r2SCAN meta-GGA run on TaZn7 (Fm-3m), Hg substituting for Zn (next to 12 Zn), 1 in 28 finished: density of states within about 0.4 eV of the Fermi level = 0.302 states/eV per atom
HSE12s run on Sn5In3 (No. 47) finished: density of states within about 0.4 eV of the Fermi level = 0.475 states/eV per atom
optB88-vdW run on Ni2Hf3Si4 (No. 12) finished: density of states within about 0.4 eV of the Fermi level = 0.370 states/eV per atom
HSE06 hybrid DFT run on AgMg5Ba6 (No. 65) finished: density of states within about 0.4 eV of the Fermi level = 0.815 states/eV per atom
DFT-LDA run on In3Se4 (No. 166) finished: density of states within about 0.4 eV of the Fermi level = 0.209 states/eV per atom
optB88-vdW run on A15 InNb3 finished: density of states within about 0.4 eV of the Fermi level = 1.333 states/eV per atom
DFT-LDA run on Zn4Au8FeMn3 (No. 221) finished: density of states within about 0.4 eV of the Fermi level = 0.521 states/eV per atom, spin polarisation near the Fermi level = -42.76 %, largest spin moment on one atom = 3.569 μB, magnetocrystalline anisotropy (positive for an easy axis) = 0.000 meV/atom, magnetocrystalline anisotropy per volume (positive for an easy axis) = 0.000 MJ/m³, orbital moment of the most magnetic element = -0.018 μB
OFR2 run on LaPt4Si (Cmmm) finished: density of states within about 0.4 eV of the Fermi level = 0.406 states/eV per atom
rev-vdW-DF2 run on TaW3Se7Te (P3m1), neutral W vacancy (site 3 of 3), 48-atom cell finished: density of states within about 0.4 eV of the Fermi level = 0.451 states/eV per atom
r2SCAN meta-GGA run on Co2AgCu (P3m1) finished: density of states within about 0.4 eV of the Fermi level = 0.625 states/eV per atom, spin polarisation near the Fermi level = -57.22 %, largest spin moment on one atom = 2.030 μB
optB88-vdW run on Mo2WTa2Si3 (No. 15), lead atom occupying a tantalum lattice site (PbTa), 1 out of 8 finished: density of states within about 0.4 eV of the Fermi level = 0.549 states/eV per atom
DFT (PBEsol) run on ZnPdLa2 (No. 11) finished: density of states within about 0.4 eV of the Fermi level = 0.985 states/eV per atom
r2SCAN meta-GGA run on Zn4InMgCa (No. 119) finished: density of states within about 0.4 eV of the Fermi level = 0.336 states/eV per atom, energy of mixing from CaMg2Zn4 and CaIn2Zn4 in the I4/mmm structure = -30.07 meV/atom
optB86b-vdW run on Ti7CN6 (No. 12), neutral titanium vacancy (VTi) (site 4 of 4), cell size N_atoms = 42 finished: density of states within about 0.4 eV of the Fermi level = 0.347 states/eV per atom
SCAN+rVV10 run on Sc3Si5 (No. 1), neutral scandium vacancy (VSc) (8-fold site), cell size N_atoms = 32 finished: density of states within about 0.4 eV of the Fermi level = 0.336 states/eV per atom
rSCAN run on W3VS7Se (Pm), neutral V-on-W antisite (next to 4 S and 2 Se), 24-atom cell finished: density of states within about 0.4 eV of the Fermi level = 0.396 states/eV per atom
MVS run on La2AuSb4 (P-4m2), Sn substituting for Sb (site 2 of 3), 12.5% Sn (remark: doubtful) finished: density of states within about 0.4 eV of the Fermi level = 0.415 states/eV per atom
HSEsol run on Hf3Co2Si4 (No. 12) finished: density of states within about 0.4 eV of the Fermi level = 0.388 states/eV per atom
DFT (PBEsol) run on B2NP (R3m) finished: density of states within about 0.4 eV of the Fermi level = 0.030 states/eV per atom
rev-vdW-DF2 run on Sc4Si3 (I-43d), As substituting for Si, 1 in 12 finished: density of states within about 0.4 eV of the Fermi level = 0.604 states/eV per atom
LAK run on SrCaBi6 (P4/mmm), Ge substituting for Bi (next to 8 Bi and 4 Sr), 1 in 24 (remark: doubtful) finished: density of states within about 0.4 eV of the Fermi level = 0.479 states/eV per atom
r2SCAN meta-GGA run on Co3Ru3WTi (No. 99), zirconium atom occupying a titanium lattice site (ZrTi), 1 out of 4 finished: density of states within about 0.4 eV of the Fermi level = 1.048 states/eV per atom
rev-vdW-DF2 run on Ga4N2AsSb (P-4m2) (remark: doubtful) finished: density of states within about 0.4 eV of the Fermi level = 0.202 states/eV per atom
r2SCAN-L run on Al5W (No. 182), antimony atom occupying an aluminum lattice site (SbAl) (site 1 of 3), 1 out of 30 finished: density of states within about 0.4 eV of the Fermi level = 0.242 states/eV per atom